DFT results

YIrZn (P-62m); r²SCAN; bulk modulus: 121 GPa
P4/mbm Mo3B2(110) on F-43m ZnS(110); r2SCAN+rVV10 (remark: this method failed a lab check: work of separation); work of separation: 2.45 J/m²
cubic SrF2 (110)/cubic Y2Ti2O7 (110) junction; r2SCAN+rVV10; work of separation: 0.808 J/m²; shortest distance across: 2.17 Å; interface dipole: -0.857 eV
Y2InAs2 (P4/nmm); r²SCAN; volume: 24.6 Å³ per atom